First-principles data

Compound  Symmetry  System  Functional  Lowest optical phonon frequency at Γ (imaginary shown as negative) [cm-1]
fluorite-type cobalt disilicide  Fm-3m  ε_[111] = -1%, uniaxial  SevenNet-0 (machine-learned potential)  215.8